Computed values

## rutile MgF$_2$ (P4$_2$/mnm), bismuth substitutional on magnesium
DD-RSH-CAM results
nearest-neighbour Bi–F distance, charge state +3: 1.93 angstrom
Δr(Bi) from the lattice site, q = +3: 0.01 angstrom
nearest-neighbour Bi–F distance, charge state +2: 2.06 angstrom
Δr(Bi) from the lattice site, q = +2: 0.03 angstrom
nearest-neighbour Bi–F distance, charge state +1: 2.20 angstrom
Δr(Bi) from the lattice site, q = +1: 0.15 angstrom